- La2Pt4ZnGa3 in P-4m2, neutral La-on-Ga antisite (5-fold site), 30-atom cell, from the pure elements: DFT-HSE06 (remark: doubtful: it includes the strain energy of another functional's geometry) formation energy E_f 1.74 eV
- MnFe₅Ni₄ in Pmmm, No. 47: DFT-r2SCAN electronic DOS in a window of about ±0.4 eV centered on the Fermi energy 0.665 states/eV per atom, spin polarization near the Fermi level -55.13 %, largest local magnetic moment (spin contribution) 3.474 μ_B
- SrCuO6I in P312, (11-20) surface, 7.7 Å film: DFT-r2SCAN average distance from each atom to its closest neighbor 1.901 angstrom, height difference between the highest and lowest nuclei in the film 7.085 angstrom, closest atom–atom distance 1.760 angstrom
- La₆In₂N, thin (111)-oriented layer, thickness ≈ 12 Å, indices referred to the ordered cell: DFT-HSE06 electronic DOS in a window of about ±0.2 eV centered on the Fermi energy 0.817 states/eV per atom